First-principles data

According to r2SCAN, SmNiO3 (Pnma) has a ρ_calc of 7.88 g/cm³, a decomposition energy ΔE_d (compound minus competing phases) of -90 meV per atom and a DOS at the Fermi level of 0.11 per eV per atom.
At the r2SCAN+rVV10 level, YNiBN (P4/nmm, No. 129) shows a magnetic moment of 0.00 μB/atom.